Task: estimate the HSE06 result for Mo2NbSi6 in C222, orthorhombic.
Answer: D(E) averaged from about 0.4 eV below to about 0.4 eV above EF 0.219 states/eV per atom

Task: estimate the PBEsol result for neutral antisite Mo on the W sublattice in Ru3Mo2W in P-6m2, hexagonal (54-atom simulation cell).
Answer: D(E) averaged from about 0.4 eV below to about 0.4 eV above EF 0.909 states/eV per atom

Q: What does optB88-vdW give for K substituting for Cs in CsZn4P3 in P4/mmm (1 in 4) (remark: doubtful: it includes the strain energy of another functional's geometry)?
A: The substitution energy E_sub is 0.28 eV.

Task: estimate the HSE06 result for W on the Sc site (9-fold site) in SnRu5Sc6 in C2/m, monoclinic (1 in every 12 substituted).
Answer: substitution energy E_sub 1.45 eV

Q: What does PET-OMat-S (machine-learned potential) give for Pt3CuNi4Co2 in C2, monoclinic?
A: The bulk elastic modulus is 191 GPa.

Task: estimate the HSE12s result for a La6SbBi5(010) slab in C2/m, monoclinic (13.9 Å thick film) (remark: doubtful: it includes the strain energy of another functional's geometry).
Answer: surface energy σ 0.92 J/m^2

Q: What does HSE06 give for the (10-10) surface of La3BiSe2 in P-3m1 (11.4 Å film) (remark: doubtful: it includes the strain energy of another functional's geometry)?
A: The surface energy σ is 0.93 J/m^2.

Task: estimate the PBEsol result for Tl substituting for In in LaInAl in Pnma (12.5% Tl).
Answer: D(E) averaged from about 0.4 eV below to about 0.4 eV above EF 0.687 states/eV per atom

Q: What does SevenNet-l3i5 (machine-learned potential) give for InGa4As5 in I-4m2?
A: The average volume per atom is 24.9 Å³ per atom.

Task: estimate the HSE06 result for a sheet of SnGeBi4Te8.
Answer: calculated widest gap in the density of states around EF 1.004 eV and calculated energy separation between the highest filled and lowest empty states 1.004 eV

Q: What does r²SCAN give for a neutral Zn vacancy in Ir3Zn in P-6m2 (36-atom cell, Ir-rich)?
A: The formation energy is 1.35 eV.

Task: estimate the r²SCAN result for the (10-10) surface of Sc2C (discandium carbide) in P-3m1, trigonal (5.7 Å thick film).
Answer: D(E) averaged from about 0.2 eV below to about 0.2 eV above EF 1.142 states/eV per atom